First-principles data

WC predicts that Hf6CN2 (P-31m, #162) (remark: doubtful: it includes the strain energy of another functional's geometry) has a heat of formation of -1.14 eV atom⁻¹.

RPA@r²SCAN gives Au2InSn (Pmmn, #59) (started as Pmmn) (remark: doubtful: it includes the strain energy of another functional's geometry) a heat of formation of -0.19 eV atom⁻¹.